Simulation summary

According to MACE-MPA-0 (machine-learned potential), GaAl3O6 (space group Cm) has a formation energy of -2.87 eV per atom.
At the PBE level, ZrSi3O8 (space group C2) shows a formation energy of -2.73 eV per atom.
At the PBEsol level, TaSbO5 (space group Amm2) shows a formation energy of -2.05 eV per atom.
At the r2SCAN+rVV10 level, PtTa2P3F3 (space group Cm) shows a formation energy of -1.33 eV per atom.
As measured, In2S3 (I41/amd) has a formation enthalpy of -355.8 kJ/mol (298 K). According to LDA, In2S3 (space group I41/amd) has a formation energy of -0.67 eV per atom.
According to PBEsol, La2PdCuSi4 (space group Amm2) has a formation energy of -0.62 eV per atom.
According to PET-OMat-S (machine-learned potential), Sc4Ga3AlN8 (space group P3m1) has a formation energy of -1.18 eV per atom.
At the PBE+D3(BJ) level, NbSeTe (space group P-6m2) shows a formation energy of -0.63 eV per atom.
At the optB88-vdW level, BaCr2As2 (space group I4/mmm) shows a formation energy of -0.56 eV per atom.
According to PBEsol, ZrS (zirconium monosulfide) (space group P63/mmc) has a formation energy of -1.76 eV per atom.
At the PET-MAD-S 1.6 (machine-learned potential) level, Mg2Cd4ZnSe7 (space group R3m) shows a formation energy of -0.97 eV per atom.
In experiments on InTe (I4/mcm), the formation enthalpy is -17.2 kcal/mol (298 K). According to PBEsol, InTe (space group P63/mmc) has a formation energy of -0.17 eV per atom.
According to vdW-DF, SnMoSe4 (space group P-3m1) (remark: doubtful: it includes the strain energy of another functional's geometry) has a formation energy of -0.18 eV per atom.
At the PBE level, TlTaS3 (space group Pnma) shows a formation energy of -0.79 eV per atom.
At the PBE+D3(BJ) level, BiTaF8 (space group Cmmm) shows a formation energy of -2.75 eV per atom.
At the r2SCAN level, Ta3NbC4 (space group C2/m) shows a formation energy of -0.72 eV per atom.